orthorhombic VRhCoNi (Pmmm), using the VRhCoPt cell parameters | PBEsol (remark: doubtful) | orbital contribution to the magnetic moment of the most magnetic element 0.065 Bohr magnetons
hexagonal Co3Mn (P-6m2) | PBEsol (remark: doubtful) | orbital contribution to the magnetic moment of the most magnetic element 0.043 Bohr magnetons